Simulation summary

Crystal & Space group & Functional & Result & experiment \\
\hline
Ba2NiTeO6 & Fm-3m & r2SCAN & volumetric mass density 6.94 g/cm3; energy relative to competing phases 12 meV/atom; cohesive energy (E_coh) 4.91 eV atom⁻¹ & - \\
uranium nitride bromide (UNBr) & P63/mmc & r2SCAN+rVV10 & volumetric mass density 9.11 g/cm3; energy relative to competing phases 335 meV/atom; cohesive energy (E_coh) 5.59 eV atom⁻¹ & - \\
GdMgPt2 & P63/mmc & PBE & volumetric mass density 11.81 g/cm3; energy relative to competing phases 19 meV/atom; cohesive energy (E_coh) 5.08 eV atom⁻¹; DOS at the Fermi level 0.37 per eV per atom & - \\
CsTl4BrF4 & Cmmm & r2SCAN+rVV10 & volumetric mass density 7.47 g/cm3; cohesive energy (E_coh) 3.41 eV atom⁻¹ & - \\
NeMoI3 & P-6 & r2SCAN+rVV10 & volumetric mass density 4.66 g/cm3; energy relative to competing phases 44 meV/atom; cohesive energy (E_coh) 2.34 eV atom⁻¹ & - \\
cobalt(IV) oxide (CoO2) & C2/m & r2SCAN & volumetric mass density 4.93 g/cm3; cohesive energy (E_coh) 4.47 eV atom⁻¹ & - \\
YAgSn & P63mc & PBE & volumetric mass density 7.25 g/cm3; energy relative to competing phases -79 meV/atom; cohesive energy (E_coh) 3.92 eV atom⁻¹; DOS at the Fermi level 0.16 per eV per atom & - \\
TlV5S8 & Cm & r2SCAN & volumetric mass density 4.63 g/cm3; energy relative to competing phases -1 meV/atom; cohesive energy (E_coh) 4.67 eV atom⁻¹ & TlV5S8 (C2): density = 4.9 g/cm³ (measured density) \\